At the LDA level, a two-dimensional (2D) nanosheet of GaTe shows a calculated smallest direct gap of 1.384 eV.